Computed values

crystal, space group, case, functional, remark, energy relative to the ordered Cmmm structure [meV atom⁻¹]
TaW, Pm-3m, -, EAM (force field), -, 27.02
ordered Sn₀.₂₅Si₀.₇₅O₂, Cmmm, Cmm2 ordered phase, PBE+D3, doubtful: it includes the strain energy of another functional's geometry, -0.002
Nb-W compound NbW, R3̄m, -, DFT-PBEsol, doubtful: it includes the strain energy of another functional's geometry, 1.908
ordered Na₀.₇₅Rb₀.₂₅F, Imma, "Imma-type order, 50% pairs of dissimilar atoms", DFT (LDA), doubtful: it includes the strain energy of another functional's geometry, 73.42
MgZnO2, C2/m, -, rigid-ion Morse (force field), -, 0.719